Simulation summary

orthorhombic C<sub>4</sub>Nb<sub>3</sub>Zr (#65)
functional: r2SCAN
L*: 66
CIE 1976 a* coordinate: 6
yellowness (b*): 3
CIELAB chroma C*: 7

rhombohedral Na<sub>4</sub>Sc<sub>3</sub>Te<sub>8</sub>U (#166)
functional: r2SCAN+rVV10
total magnetic moment per atom: 0.00 μB per atom